Computed values

LaNiBN (space group P4/nmm), (001) surface, 14.9 Å film
functional: DFT (PBE)
avg. NN distance rNN: 1.914 Å
separation of the film's two opposite outermost atomic planes: 12.65 Å
minimum interatomic distance: 1.442 Å